Computed values

ZrGa2CaO6 (space group R32)
functional: PBE
remark: doubtful: it includes the strain energy of another functional's geometry
heat of formation: -2.37 eV/atom

Mo3WS4Se4 (space group P3m1), (0001)-plane biaxial strain: +1%
functional: r2SCAN+rVV10
calculated Eg: 0.43 eV

In4S3Se3 (space group R32)
functional: PBE
remark: without LO-TO splitting
maximum zone-center phonon frequency (no LO-TO splitting): 268 cm^-1

wurtzite GaP (space group P63mc), +1.5% biaxial strain in the (0001) plane
functional: PET-OMAD-S (machine-learned potential)
E_strain: 4.936 meV/atom
mean in-plane stress σ∥ (positive = tensile): 2.572 GPa